Computed values

CSnZr$_2$ MAX phase [P6$_3$/mmc], neutral carbon monovacancy, 32-atom host supercell | r2SCAN+D3(BJ) | DOS near E$_F$ (about ±0.4 eV) 0.429 states/eV per atom